First-principles data

compound  space group  method  shear modulus μ [GPa]  Young's modulus E [GPa]
LiPt4Zn3  P4/mmm  DFT-r2SCAN  47  127
LiCuRh2Te4  P-3m1  DFT-r2SCAN  29  76
Rb2PtC2  P-3m1  r2SCAN+rVV10  18  48
ordered Zr0.2Ti0.8N  R-3m  DFT-r2SCAN  182  449